First-principles data

Crystal; Symmetry; Functional; V/N [Å³/atom]
Hg₂CdS₃; I4̄m2, tetragonal; PBEsol; 25.3
Ga₆InSb₅As₂; R3m, rhombohedral; PET-MAD-S 1.6 (machine-learned potential); 28.0